Task: estimate the rev-vdW-DF2 result for the SiHCl2 adsorbate on the Si termination of CoSi2(111) with an existing PF3 adlayer (1.8 PF3 nm⁻²) (slab area 1.12 × 10⁻¹⁴ cm² per cell) (remark: this method missed its lab check on clean surfaces).
Answer: E_form (ref. HCl(g), SiH4(g), H2(g)) -2.61 eV and shift in adsorption energy vs. the clean surface (positive if weaker) 0.03 eV

Task: estimate the HISS result for a Ca-for-Ga substitution (Ca_Ga) in monoclinic Ga2O3 (Ga site in a shell of 6 O, mean radius 2.00 Å, charge states 0 and -1 with net moments of 1 μB and 0 μB respectively) (remark: such values missed their lab check).
Answer: Franck–Condon shift dFC in charge state 0, from the geometry of charge state -1 1.33 eV, dimensionless Huang–Rhys coupling constant S for the defect relaxing in charge state 0 from its charge -1 geometry 37, ħΩ (charge 0, 0/-1 configuration coordinate) 31 meV, Franck–Condon shift dFC in charge state -1, from the geometry of charge state 0 1.52 eV, dimensionless Huang–Rhys coupling constant S for the defect relaxing in charge state -1 from its charge 0 geometry 37 and ħΩ (charge -1, 0/-1 configuration coordinate) 36 meV